{"compound": "SrBiO3", "space_group": "C2/m", "method": "TASK", "50th-percentile optical transition energy [eV]": 4.243}
{"compound": "Na₂Li₂TiS₂O₂", "space_group": "C2/m, No. 12", "method": "TASK", "50th-percentile optical transition energy [eV]": 5.304}
{"compound": "PdTeO₃", "space_group": "P2₁/m, No. 11", "system": "ε_biax = -1% in the (001) plane", "method": "r2SCAN+rVV10", "50th-percentile optical transition energy [eV]": 5.213, "energy relative to the unstrained structure [meV atom⁻¹]": 0.716, "⟨σ∥⟩ (tension positive) [GPa]": -0.559}
{"compound": "Hf3TiSe8", "space_group": "R-3m", "system": "on the lattice of Hf3ZrSe8", "method": "BEEF-vdW", "50th-percentile optical transition energy [eV]": 2.219}
{"compound": "InAl5SbAs5", "space_group": "P3m1", "system": "at 2 GPa", "method": "DFT (PBEsol)", "50th-percentile optical transition energy [eV]": 4.004}
{"compound": "Fr2NaLiSe2", "space_group": "P-4m2", "system": "+3% uniaxial strain along [100], other dimensions held", "method": "DFT (r2SCAN)", "50th-percentile optical transition energy [eV]": 5.880, "energy relative to the unstrained structure [meV atom⁻¹]": 3.071, "stress along the uniaxial loading direction (positive for tension) [GPa]": 0.943}
{"compound": "Cd₃HgSSe₃", "space_group": "Pm, No. 6", "method": "DFT (PBEsol)", "50th-percentile optical transition energy [eV]": 3.914}
{"compound": "InO", "space_group": "P41212", "method": "DFT (PBEsol)", "50th-percentile optical transition energy [eV]": 4.745}
{"compound": "C2N2S", "space_group": "Cmce", "method": "optPBE-vdW", "50th-percentile optical transition energy [eV]": 7.187}
{"compound": "Pb2ZrSnO6", "space_group": "P4/mmm", "method": "DFT (PBEsol)", "50th-percentile optical transition energy [eV]": 5.785}
{"compound": "Ge₃SeTe₂", "space_group": "I4/mmm, No. 139", "method": "DFT-LDA", "50th-percentile optical transition energy [eV]": 1.244}
{"compound": "CaH₂ (calcium hydride)", "space_group": "Fm3̄m, No. 225", "method": "OFR2", "50th-percentile optical transition energy [eV]": 6.394, "relative energy E_rel (reference: P63/mmc structure) [meV atom⁻¹]": -25.93}